Computed values

With PBEsol ΔSCF on r2SCAN+rVV10 geometries, we obtain for a C atom (in C10H9ClHf; bonded to H, 2 C and Hf, and to Mo of the surface; one of 2 alike) of reacted HfCp2Cl2 (split into C10H9ClHf (on Mo), H (on Mo) and Cl (on Mo)) on bare Mo(110) (coverage 0.89 per nm²) (remark: not checked against measurements; other products may be lower) a core-level C 1s binding-energy shift (relative to C bonded to H, 2 C and Hf in gaseous HfCp2Cl2, after adding the adsorbate-free surface's work function) of -1.39 eV.
With r2SCAN+rVV10 on rev-vdW-DF2 geometries, we obtain for single Y atom on freestanding pristine monolayer 1H-TaS$_{2}$ (remark: this method missed its lab check; noisy, as this method makes the sheet falsely magnetic) a binding energy at the most stable site, relative to the free atom (positive = bound) of 6.52 eV and a transition-state energy relative to the isolated atom, for passage through the sheet of -2.43 eV.
Calculations on the etch step (*Si)(*SiH)SiCl2 → the surface without it + SiCl2(g) (SiCl2 leaving; once the site has reacted with 1 HCl) on H-terminated Si(110) (one H per surface Si atom) (A$_{cell}$ = 1.25 nm²) with r2SCAN+rVV10 (remark: this method missed its lab check on barriers) yield an activation energy E$_{a}$ of 1.63 eV and an E$_{a}$,rev (from adsorbed products) of 0.61 eV.
With ωB97M-V//ωB97X-D3(BJ), we obtain for the gas-phase dissociative ionization e⁻ + CoCl2(py) → CoCl2⁺ + pyridine + 2 e⁻ (py: pyridine) (remark: not checked against measurements) a thermochemical reaction threshold ΔE(0 K) of 12.12 eV.
Calculations on gaseous ZnEt2(NH3) (name: amminediethylzinc) with PBE0-D3(BJ)//ωB97X-D3(BJ) (remark: not checked against measurements) yield a first vertical ionization energy of 7.70 eV and an IE_ad of 7.01 eV.
With r2SCAN+rVV10, we obtain for an inhibitor layer of butanethiol (bound by BuSH → C4H9S* + ½ H2) on pristine Pt(111) (grafting density 0.6 molecules/nm², 1.67 nm² simulation cell) an average S-Pt bond length to the surface of 2.29 angstrom, a mean net Bader charge of the largest adsorbed fragment per molecule of 0.10 e and a change in the cell's dipole moment from the uninhibited surface (positive if its positive end points outward) of 0.55 e Å.
Calculations on a Ga atom (bonded to 4 N at 1.84 to 1.97 Å; 1.8 Å from the defect's centre; 1.5 Å into the GaN from the interface at the N face (000-1) of GaN) at an N dangling bond (backed by three Ga) (charge -1; 1.0 Å into the GaN from the interface at the N face (000-1) of GaN) in a stack of SiO$_{2}$/GaN (polar faces) with PBEsol ΔSCF on HSE06 geometries (remark: atoms' shifts narrowly missed their lab check; one small model of the interface) yield a Ga 2p core-level shift (CLS) from the mean binding energy inside the GaN in the absence of the defect of -0.95 eV, a ΔE$_{init}$(Ga 2p) relative to the mean binding energy inside defect-free GaN of -1.04 eV and a contribution of final-state effects to the gallium 2p XPS peak shift from the mean position inside the GaN without the defect of 0.09 eV.
Calculations on an O vacancy holding one H (charge 0; as H on metal; the missing O was bonded to 1 In, 1 Ga and 2 Zn; nearest metals Ga at 1.9 Å, Zn at 2.4 Å, Zn at 2.5 Å, In at 2.9 Å and Ga at 3.4 Å) in a-InGaZnO$_{4}$ model prepared by cooling at 270 K/ps with r2SCAN (remark: not checked against measurements; a learned potential made the glass; this form is never the stable one in HSE06) yield a standard deviation of the full EPR spectrum due to In, Ga and H hyperfine splittings of 638.2 mT, a root-mean-square width of the entire electron spin resonance spectrum arising from indium, gallium and hydrogen hyperfine interactions (neglecting the nucleus that broadens it most) of 9.4 mT and a fractional spin participation ratio in a supercell of approximately 170 atoms of 0.029.
With r2SCAN, we obtain for the point defect $\mathrm{Ir_{i}}$ in low quartz (SiO$_{2}$) (charge state -1) a QTAIM charge of a single O atom 2.0 Å away from the defect centre of -1.39 e, a QTAIM charge of a single O atom 2.1 Å away from the defect centre of -1.57 e, a mean QTAIM charge q(Si) of 2 atoms 2.3 Å from the centre of the defect of 3.08 e, a QTAIM charge of a single O atom 2.9 Å away from the defect centre of -1.63 e, a QTAIM charge of a single O atom 3.0 Å away from the defect centre of -1.61 e and a QTAIM charge of a single Si atom 3.0 Å away from the defect centre of 3.22 e.
Calculations on the gas-phase reaction ReCp(CO)2(NCMe) → ReCp(CO)(NCMe) + CO (NCMe: acetonitrile) with a collision-limit estimate on PBE0-D3(BJ) (remark: not checked against measurements; a ground state's spin is unsure) yield an upper bound on log10(k∞/s⁻¹) at 200 °C of -14.4, an upper bound on log10(k∞/s⁻¹) at 300 °C of -8.7 and an upper bound on log10(k∞/s⁻¹) at 400 °C of -4.7.
Calculations on W (Im$\bar{3}$m) (pure shear stress on the (112) plane in the [11$\bar{1}$] direction) with RPBE (remark: not checked against measurements; in r2SCAN an instability sets in before the peak) yield a shear strain (engineering) at peak stress of 35 %.
Calculations on gaseous TiPhCl3⁺ (doublet, cation of: trichloro(phenyl)titanium) with ωB97X-D3(BJ) yield a distance between the central Ti atom and a coordinating C atom of 2.139 angstrom, a distance between the central Ti atom and a coordinating Cl atom of 2.134 angstrom, a smallest angle subtended at titanium by its carbon and chlorine neighbours of 101 degrees, a maximum C-Ti-Cl angle of 104 degrees and a ∠Cl–Ti–Cl of 115 degrees.
With r2SCAN on rescaled PBEsol geometries, we obtain for a free-standing (0001) slab, 0.79 nm thick, of Co (P6$_{3}$/mmc) (4 monolayers) (remark: a lower magnetic state may have been missed) a maximum atomic magnetic moment of 1.89 μB, a lowest site magnetic moment (largest moment taken as positive) of 1.82 μB and a Σμ_i over all atoms in the 4-atom cell of 7.42 μB.
With PBEsol on r2SCAN+rVV10 geometries, we obtain for a rutile (100) TiO$_{2}$/GeO$_{2}$ SL (bilayer period of 3 + 3 cation planes, zero-stress P2/m phase, directions indexed as in ideal rutile) (remark: not checked against measurements) a mean Z*$_{aa}$(O) of -2.48 e, a mean oxygen dynamical effective charge along the b axis of -2.52 e and an average c-axis Born charge of oxygen of -3.03 e.
With optB88-vdW//rev-vdW-DF2, we obtain for the elementary step RhCl(CO)$_{2}$* → Rh(CO)$_{2}$* + Cl* on the Si-terminated (011) surface of MnP-type RhSi (axes b < a < c) (remark: this method puts whole depositions too far uphill) a reaction energy with each species adsorbed separately of -0.70 eV.
With TASK on r2SCAN geometries, we obtain for 4H-SiC (space group P6₃mc) in which P replaces 2.78% of the Si atoms (1.3×10²¹ cm⁻³) (periodic supercell, dopant charge state q = 0, k site next to 4 C, undoped r2SCAN cell parameters, site point group 3m, SOC not included) (remark: not checked against measurements; another form is close in energy, and other methods may prefer it) a doping-induced valence band edge shift (aligned at the host cores) of -0.042 eV, a Bloch character retained by the valence band edge of 98 %, a P contribution to the valence band maximum of 0.6 %, a conduction-band shift ΔE$_{c}$ relative to the undoped crystal, aligned at the host cores of -0.088 eV, a CBM spectral weight of 99 % and a phosphorus character of the conduction band edge of 5.0 %.
With r2SCAN-D4//ωB97X-D3(BJ), we obtain for gas-phase silyl group transfer between Ti(CH$_{3}$)Cl$_{3}$ and SiH$_{4}$ producing Ti(SiH$_{3}$)(CH$_{3}$)Cl$_{2}$ and HCl (remark: not checked against measurements; the saddle lies below the separated products) an enthalpy of the singlet transition state relative to the separated reactants at 298 K of 182.2 kJ/mol.
Calculations on the point defect $\mathrm{Si_{Al}}$ in wurtzite AlN (P6$_{3}$mc) (charge +1, atom: N with 1 Si at 1.78 Å and 3 Al at 1.94 to 1.95 Å, 1.8 Å from the defect) with r2SCAN ΔSCF (remark: such values missed their lab check) yield a N 1s BE shift vs. pristine crystal of 1.24 eV, an initial-state contribution to the N 1s core-level shift relative to the perfect crystal of 1.27 eV and a core-hole screening component of the nitrogen 1s XPS chemical shift vs. the defect-free crystal of -0.03 eV.
With HSE06 + one-dimensional multiphonon theory, we obtain for the point defect $\mathrm{V_{Hf}}$ in monoclinic HfO$_{2}$ (P2$_{1}$/c) (spin state with total moment 1 μB for defect charge +1 and 0 μB for defect charge 0) (remark: the same atoms are lower as another defect; the host also self-traps holes; from an extrapolated curve; such values missed their lab check badly, and real capture can be far faster) a hole capture cross-section σ$_{p}$ at 300 K via direct multiphonon emission, defect charge q = 0 before capture of 2.4e-15 cm², a hole capture cross-section σ$_{p}$ at 150 K via direct multiphonon emission, defect charge q = 0 before capture of 2.9e-15 cm², a hole capture cross-section σ$_{p}$ at 450 K via direct multiphonon emission, defect charge q = 0 before capture of 2.1e-15 cm², a nonradiative hole capture coefficient at 300 K, direct multiphonon emission, for a centre initially in charge state 0 of 1.6e-08 cm³/s and an E$_{a}$ of the hole-capture cross-section σ$_{p}$(T) around 300 K (initial charge state q = 0) of -0.01 eV.
Calculations on the IrSi(011) slab with one Sn atom substituted at the Ir site 0.6 Å below its Si-terminated surface (Sn relaxes to an off-site position, axes chosen so that b < a < c) with rev-vdW-DF2 (remark: this method missed its lab check on pure metals; metastable, as the impurity lies lower away from the site) yield a substitutional defect formation energy with chemical potentials from solid α-Sn and solid Ir of 0.12 eV.
With r2SCAN+rVV10, we obtain for the polar Pca2₁ phase of Hf$_{0.5}$Zr$_{0.5}$O$_{2}$ with 6.25 cat.% Mn and compensating vacancies on 3.12% of O sites (zero stress, one Hf$_{15}$Zr$_{15}$Mn$_{2}$O$_{62}$ SQS supercell, coherent switching path through the t-phase) a transition-state cell volume normalized per cation site of 33.50 Å³ and a calculated band gap (at the transition state) of 2.28 eV.
Calculations on adsorbed H$_{2}$ on Al$_{3}$Sc(111) (mixed Al/Sc termination, H precoverage 10.3 nm⁻²) (slab cell with a surface area of 1.16 nm²) with rev-vdW-DF2 yield a nearest-neighbour H_ads–Sc_surf distance of 2.21 angstrom and an intramolecular H–H bond length of the adsorbed species of 0.78 angstrom.
Calculations on the fragmentation of adsorbed Al(CH$_{3}$)$_{2}$BrCl into Al(CH$_{3}$)BrCl and CH$_{3}$ adspecies on Al-terminated Al$_{3}$Ta(110) with harmonic transition-state theory on optB88-vdW//rev-vdW-DF2 (remark: the same calculation in rev-vdW-DF2 missed its lab check on barriers; only an estimate, as no saddle converged) yield a decadic logarithm of the forward rate coefficient in s⁻¹ at 200 °C of 1.3, a decadic logarithm of the forward rate coefficient in s⁻¹ at 300 °C of 3.1, a decadic logarithm of the forward rate coefficient in s⁻¹ at 400 °C of 4.4 and a log10 k$_{b}$ (s⁻¹ per site, unit coverages) at 300 °C of -0.3.
With r2SCAN+rVV10, we obtain for wurtzite Al0.67Sc0.33N with B on 16.7% of the cation sites ((0001) film at +1% biaxial strain, one quasi-random Al24Sc16B8N48 cell) an average Born effective charge of N perpendicular to the c axis of -2.80 e and a mean Born effective charge of nitrogen parallel to the c axis of -2.93 e.